We ran HSE06@PBE on tetragonal AgIn₂LiS₄ (space group I4̄, #82) and found that its calculated Eg^dir is 2.328 eV.
When trigonal GaInSeTe (space group P3̄m1, #164) (under biaxial strain of -1% in the (0001) plane) is calculated with B3LYP, the calculated Eg^dir is 1.079 eV.